{"formula": "3C-SiC", "sg": "F-43m", "case": "interstitial H, in the lowest form on its migration path", "xc": "r²SCAN", "remark": "not checked against measurements", "relaxation volume for q = +1, EF at the VBM [Å³]": 2.2, "relaxation volume in charge state +1 with the Fermi level at the conduction band minimum [Å³]": 1.7}
{"formula": "C at the Ir(111)/bilayer graphene coincidence interface", "case": "substituting for Ir 0.8 Å from the interface plane, one solute atom per 0.83 nm², matched at 13:16 surface cells, rotated by 13.9°, graphene strained by -0.5% and -0.5%", "xc": "r²SCAN+rVV10", "remark": "not checked against measurements; an idealized interface, with no sites tried inside the graphene; the solute relaxes over 1 Å off that site", "solute segregation energy, referenced to an interstitial site in bulk Ir (negative values favour segregation) [eV]": -0.40}
{"formula": "Nb", "sg": "Im-3m", "case": "jump of one solute Cu atom into a neighboring Nb vacancy, 2.86 Å jump with fractional vector 0.5, 0.5, 0.5", "xc": "LAK + a wind-force scattering model", "remark": "the same calculation in r2SCAN missed its lab check; its sign is often wrong in transition metals", "electron-wind coefficient K = Z*_wind ρ for current along the jump (negative for a push along the electron flow) [μΩ·cm]": 54}
{"formula": "P at the coincidence interface of Rh(111) with β-Si3N4(0001)", "case": "substituting for Rh 1.5 Å from the interface plane, one solute atom per 1.56 nm², matched at 25:3 surface cells, rotated by 30°, Si3N4 strained by 2% and 2%", "xc": "r²SCAN", "remark": "not checked against measurements; an idealized interface, with no sites tried inside the Si3N4", "segregation energy relative to a substitutional site in bulk Rh (negative = favorable segregation) [eV]": -0.79}
{"formula": "gas-phase EI fragmentation In(SiH₃) + e⁻ → [SiH₃]⁺ + In + 2e⁻", "xc": "r²SCAN-D4//ωB97X-D3(BJ)", "remark": "not checked against measurements", "Eth (thermochemical, 0 K) [eV]": 10.26}
{"formula": "the gas-phase dissociation Ta(NtBu)F3⁻ → Ta(NtBu)F2 + F⁻", "xc": "ωB97M-V//ωB97X-D3(BJ)", "remark": "not checked against measurements", "dissociation energy (T = 0 K) [eV]": 3.83}
{"formula": "CH₃NC(CH₃)(O)NCH₃(a) → CH₃NC(CH₃)O(a) + CH₃N(a) on the iridium (111) surface", "xc": "optB88-vdW//rev-vdW-DF2", "remark": "not checked against measurements", "ΔE_rxn (species adsorbed separately) [eV]": -1.73}
{"formula": "Si(100)-(2×1) with one OH and one H coadsorbed on each dimer in a non-alternating arrangement along the row", "case": "O atom (in ClMoO2; bonded to Mo; one of 2 alike) of the adsorbed product of the step O-H* + MoO2Cl2 → O-MoO2Cl* + HCl, coverage 0.85 per nm²", "xc": "r²SCAN ΔSCF on r²SCAN+rVV10 geometries", "remark": "its lab check passed, but had no case like this; the product may have lower forms; less sure, as electrons probably drifted into a level that the hole pulls down", "O 1s core ionization energy (relative to the vacuum level of the surface with no adsorbate, calibrated using one experimental peak) [eV]": 535.30}
{"formula": "a-In–Ga–Zn–O with cation ratio In:Ga:Zn = 1:1:4", "case": "O atom (neighbours Zn at 1.88 Å (which has 4 O), In at 2.06 Å (3 O), In at 2.14 Å (5 O); 2.91 Å from the defect) at an O vacancy holding one H (charge 0; as H on metal; the missing O was bonded to 2 In and 2 Zn; nearest metals In at 1.9 Å, In at 2.2 Å, Zn at 2.3 Å, Zn at 2.5 Å and In at 3.5 Å)", "xc": "HSE06 on r²SCAN geometries", "remark": "not checked against measurements; a learned potential made the glass; it may ionize in a larger cell; this form is never the stable one in HSE06", "Fermi contact coupling A_iso of ¹⁷O [MHz]": -63.2, "principal value of A(¹⁷O) with the smallest magnitude [MHz]": -50.7, "intermediate-magnitude ¹⁷O A-tensor principal component [MHz]": -51.1, "¹⁷O hyperfine principal value (largest in magnitude) [MHz]": -87.7}
{"formula": "o-Hf₀.₅Zr₀.₅O₂(100)/a-SiO₂ heterostructure", "case": "Si atom (bonded to 4 O at 1.59 to 1.63 Å; 2.9 Å from the defect's centre; 1.6 Å into the amorphous SiO2 from the interface) at an O vacancy (charge +2; 0.7 Å into the amorphous SiO2 from the interface) in a stack", "xc": "HSE06 ΔSCF", "remark": "atoms' shifts narrowly missed their lab check; one small model of the interface; the alloy is an ordered stand-in; atoms move off their sites; the frozen core made Si's shifts 12% too large in test molecules", "ΔBE(Si 2p) vs. the interior mean of defect-free amorphous SiO₂ [eV]": -0.27}
{"formula": "monoclinic Ga₂O₃", "case": "Nb_Ga defect, octahedral Ga site, charge +2, no free-carrier scattering, 1e20 defects/cm³", "xc": "PBEsol (partly with r²SCAN force constants) + T-matrix and Boltzmann transport", "remark": "the same calculation in r2SCAN missed its lab check on dopants that give free carriers; the defect's scattering is probably a little low", "mode-averaged phonon-defect scattering rate at ν = 1.5 THz [ns⁻¹]": 5.0, "mode-averaged phonon-defect scattering rate at ν = 2 THz [ns⁻¹]": 34, "mode-averaged phonon-defect scattering rate at ν = 3 THz [ns⁻¹]": 130, "mode-averaged phonon-defect scattering rate at ν = 4 THz [ns⁻¹]": 88, "mode-averaged phonon-defect scattering rate at ν = 6 THz [ns⁻¹]": 79}
{"formula": "gas-phase dissociative ionization e⁻ + MoCp2F2 → MoCpF2⁺ + Cp + 2 e⁻", "xc": "ωB97M-V//ωB97X-D3(BJ)", "remark": "not checked against measurements; a ground state's spin is unsure", "Eth (thermochemical, 0 K) [eV]": 9.58}
{"formula": "Ge(100)-(2×1), with one SH and one H on each dimer, and every SH on the same side of the row", "case": "recoil ejection of Ge(SH) from the surface, kick along the outward normal to the group Ge(SH) as a whole, which has 3 Ge-Ge bonds to the surface and whose Ge lies 2.38 Å below the highest atom, 1.28 nm² cell at 0 K", "xc": "r²SCAN", "remark": "Bader's method divides the host's own bonds unreliably", "q_Bader of the kicked Ge (before the kick) [e]": 0.35, "average QTAIM charge of the Ge atoms directly bonded to it before the impulse [e]": 0.08}
{"formula": "organosilicate glass (SiCOH) with CH2 as a quarter of its bridges (modelled as Si32C16O48H32)", "case": "one N2 molecule, at one cell's bottleneck, in a ring of 7 Si, 1 C and 6 O atoms, centred 1.53 Å from the nearest atom of the undisturbed glass, closest contact N to H 2.38 Å", "xc": "r²SCAN+rVV10", "remark": "the glass is a bond-switching model; the top is approximate, as no saddle converged", "hop distance over the barrier [Å]": 5.6, "maximum displacement of any glass atom between the initial and final states of the hop [Å]": 0.6, "hopping barrier for that one jump from its shallower minimum, using coarser settings [eV]": 0.46, "activation energy for that single hop out of the deeper well (coarser computational settings) [eV]": 1.15}
{"formula": "a-In–Ga–Zn–O with cation ratio In:Ga:Zn = 1:3:6", "case": "Zn atom (bonded to 5 O; 2.73 Å from the defect) at interstitial H (charge -1; as a hydroxyl; nearest metals Zn at 2.3 Å, Zn at 2.4 Å, Ga at 2.4 Å, Zn at 2.7 Å and Zn at 2.9 Å)", "xc": "HSE06 on r²SCAN geometries", "remark": "such values missed their lab check; a learned potential made the glass; metals trap two of the electrons, and in HSE06 such forms are almost never as stable as charge +1", "electric quadrupole interaction constant C_Q(⁶⁷Zn) [MHz]": 25.0}
{"formula": "aqueous cleavage of the Si-O bond of Si(OH)2-O in the ring Si(OH)2O(Si(OH)2O) (a cluster model of strained SiO2) by HF with H3O⁺", "case": "3 further explicit waters, etchant at 1 mol/L, its parts already together, an alternative to the lowest path found, associative path", "xc": "r²SCAN-D4/SMD//B3LYP-D4", "remark": "this method missed its lab check", "Gibbs free energy barrier at 25 °C (largest rise from the reactants or any preceding minimum) [kJ/mol]": 31.7}
{"formula": "non-crystalline TiO₂", "case": "reaction Ti-O + H2 → Ti-H + H-O of one molecule with one Ti-O bond, at one 1.82 Å bond picked for a low product, with the attacked Ti bonded to 5 O, and the leaving O to 2 Ti at an angle of 146° to the bond", "xc": "r²SCAN on r²SCAN+rVV10 geometries", "remark": "not checked against measurements; a learned potential made the glass; other bonds change too; the search is unsure in glasses with a metal", "energy of the unreacted molecule adjacent to the bond vs. the isolated molecule and guest-free glass [eV]": 0.81}
{"formula": "cerium-doped HfO₂ in the polar Pca2_1 phase, Ce on 6.25% of cation sites", "case": "(111) film at -2% biaxial strain, one quasi-random Hf30Ce2O64 cell, uniform polarization reversal through the tetragonal structure", "xc": "r²SCAN", "remark": "not checked against measurements; the tetragonal structure is distorted", "polarisation switching barrier [meV per formula unit]": 56.3, "energy of the switched state relative to the initial state, with the dopant sites unchanged [meV per formula unit]": 9.0, "spontaneous polarization Ps (half the switched charge along c) [μC/cm²]": 53.4}
{"formula": "otherwise bare amorphous HfO₂ slab carrying 0.8 adsorbed HBr per nm²", "case": "1.20 nm² cell", "xc": "r²SCAN+rVV10", "remark": "one patch of a glass that a learned potential made", "mean net atomic charge (Bader) of added Br with 1 Hf neighbors [e]": -0.65, "mean Br-Hf bond length for added Br bonded to 1 Hf [Å]": 2.552}
{"formula": "(2×1)-reconstructed Si₀.₅Ge₀.₅(100) with each dimer atom capped by one H", "case": "SiH4 adsorbed, 1.22 nm² cell", "xc": "transition-state theory on HSE06-D3(BJ)//r²SCAN+rVV10", "remark": "not checked against measurements; one random arrangement of the alloy", "activation energy of non-dissociative desorption at 250 °C (Arrhenius) [eV]": 0.20, "log10(k_des/s⁻¹) for molecular desorption at 150 °C": 11.3, "log10(k_des/s⁻¹) for molecular desorption at 250 °C": 11.8, "log10(k_des/s⁻¹) for molecular desorption at 350 °C": 12.1, "log10(k_des/s⁻¹) for molecular desorption at 450 °C": 12.3}
{"formula": "amorphous InGaZnO₄ quenched at 270 K/ps", "case": "O atom (of a hydroxyl; neighbours Ga at 1.83 Å (which has 4 O); H at 0.969 Å; 0.97 Å from the defect) at interstitial H (charge -1; as a hydroxyl; nearest metals Ga at 2.3 Å, Ga at 2.8 Å, In at 3.3 Å, In at 3.3 Å and In at 3.6 Å)", "xc": "HSE06 on r²SCAN geometries", "remark": "such values missed their lab check; a learned potential made the glass; metals trap two of the electrons, and in HSE06 such forms are almost never as stable as charge +1", "¹⁷O quadrupolar coupling constant C_Q [MHz]": -7.19, "asymmetry parameter η of the electric field gradient tensor": 0.88}
{"formula": "gas-phase ion-pair process e⁻ + SiCl(NH₂)₃ → SiCl(NH₂)₂⁺ + NH₂⁻ + e⁻", "xc": "PBE0-D3(BJ)//ωB97X-D3(BJ)", "remark": "not checked against measurements", "Eth (thermochemical, 0 K) [eV]": 10.28}
{"formula": "ZnO", "case": "N_O defect, in its lowest form at each charge", "xc": "r²SCAN", "remark": "not checked against measurements", "relaxation volume in charge state 0 [Å³]": 0.2, "strain derivative of the formation energy in charge state 0 under tensile biaxial strain in the (001) plane [meV/%]": 6, "rate of change of the formation energy with uniaxial-stress tensile strain along [100], q = 0, lowest value over orientations [meV/%]": -18, "dE_f/dε for uniaxial stress ∥ [100] (ε > 0 in tension, q = 0, max. over orientations) [meV/%]": 11}
{"formula": "dissociation of adsorbed C₂H₅ into CH₃CH* and H* on Si-terminated CoSi₂(111)", "xc": "rev-vdW-DF2", "remark": "this method missed its lab check", "forward activation barrier from the adsorbed reactant [eV]": 0.66}
{"formula": "gas-phase reaction As(SiH3)3 → As(SiH3)2 + SiH3", "xc": "PBE0-D3(BJ)", "bond-breaking enthalpy at 298 K [kJ/mol]": 279.0, "ΔS of reaction at T = 298 K and p = 1 bar [J/(mol K)]": 170}
{"formula": "Ru(0001), with a quarter layer of O in hcp hollows (2×2)", "case": "Si atom (bonded to 3 H and N; Si-N 1.78 Å) of intact adsorbed trisilylamine, coverage 0.99 per nm²", "xc": "RPBE ΔSCF on r²SCAN+rVV10 geometries", "remark": "its lab check passed, but had no case like this; at best metastable, as a reacted form is lower", "Fermi-referenced Si 2p3/2 XPS binding energy calibrated to a single measured peak [eV]": 101.08}
{"formula": "one additional B atom incorporated in an amorphous MoN matrix", "case": "in one cell, at the highest saddle of the easiest endless path, with nearby atoms N 1.43, N 1.45, Mo 2.09, Mo 2.31, Mo 2.40, Mo 2.45, Mo 2.61 Å away", "xc": "r²SCAN", "remark": "a learned potential made the glass", "imaginary vibrational frequency of B in the fixed host (lowest of three modes) [cm⁻¹]": 267, "vibrational wavenumber of B in the frozen host (intermediate of three modes) [cm^-1]": 669, "vibrational frequency ν_max of B (highest of 3 modes, fixed host) [cm^-1]": 1100}
{"formula": "gaseous Nb(NtBu)H⁺", "case": "doublet, cation of: (tert-butylimido)hydridoniobium", "xc": "ωB97X-D3(BJ)", "zero-point vibrational energy [eV]": 3.620}
{"formula": "the gas-phase ion-pair formation e⁻ + GeH2(NMe2) → GeH2⁻ + NMe2⁺ + e⁻", "xc": "CCSD(T)//ωB97X-D3(BJ)", "remark": "not checked against measurements; a ground state's spin is unsure; the ion is taken intact, though it has a lower isomer", "Eth (thermochemical, 0 K) [eV]": 10.01}
{"formula": "amorphous Ta2O5 between TiN(001) electrodes", "case": "O atom (bonded to 1 Ta at 1.72 Å; 4.0 Å into the amorphous Ta2O5 from the electrode's outer plane) in a stack", "xc": "LAK ΔSCF on r²SCAN geometries", "remark": "atoms' shifts narrowly missed their lab check; one small model of the interface; the oxide's binding energies are probably too high", "XPS binding energy of O 1s with respect to the Fermi level, calibrated to a single experimental line [eV]": 530.24}
{"formula": "Ni₂YSi₂", "sg": "I4/mmm", "case": "averaged over orientations, single crystal with fully diffuse surfaces", "xc": "r²SCAN + spin-orbit coupling + a Boltzmann size-effect model", "remark": "not checked against measurements; its bulk resistivity comes from a calculation that missed its lab check", "thin-film resistivity at 295 K and 5 nm thickness [μΩ·cm]": 29.2, "thin-film resistivity at 295 K and 10 nm thickness [μΩ·cm]": 23.6, "thin-film resistivity at 295 K and 20 nm thickness [μΩ·cm]": 20.7, "thin-film resistivity at 295 K and 50 nm thickness [μΩ·cm]": 19.0}
{"formula": "zinc-blende ZnS(110), with one H2S for each top Zn, a third of them split into SH and H", "case": "surface Zn atom (bonded to 4 S; 2.0 Å below the surface's top heavy atom; one of 6 alike)", "xc": "PBEsol ΔSCF on r²SCAN+rVV10 geometries", "remark": "its lab check passed, but had no case like this; the surface is metastable, as it has a lower form", "Zn 2p3/2 binding energy shift relative to the substrate peak [eV]": 0.11}